DFT results

We ran LAK on r2SCAN geometries on a Ga atom (bonded to 5 O; to 4 O without the defect; 2.64 Å from the defect) at interstitial H (charge -1; as a hydroxyl; nearest metals In at 2.4 Å, Zn at 2.5 Å, Ga at 2.6 Å, Zn at 2.9 Å and In at 3.0 Å) in amorphous InGaZnO4 (a-InGaZnO4) (remark: such values missed their lab check; a learned potential made the glass; the structure isn't a minimum in HSE06; it may ionize in a larger cell; metals trap two of the electrons, and in HSE06 such forms are almost never as stable as charge +1) and found that its NQCC C_Q for Ga-71 is -16.5 MHz.